tetragonal yttrium vanadate (I4$_{1}$/amd), (110) slab, film thickness 10.1 Å by MACE-MPA-0 (machine-learned potential) => surface energy per unit area 0.84 J m-2
zinc-blende SiGe, (110) slab, 9.9 Å slab, dangling bonds saturated with H by HSE06@PBE => calculated lowest direct bandgap 1.769 eV